Calculated properties

[r2SCAN meta-GGA] trigonal barium niobium oxide Ba5Nb4O15 (#164): ρ = 6.23 g/cm3, energy relative to the most stable decomposition products = -42 meV/atom, cohesive energy per atom = 6.46 eV per atom
[r2SCAN meta-GGA] hexagonal La-Sc-Cu compound LaScCu4 (#191): ρ = 6.75 g/cm3, energy relative to the most stable decomposition products = 8 meV/atom, cohesive energy per atom = 4.13 eV per atom, total DOS at the Fermi energy = 0.59 per eV per atom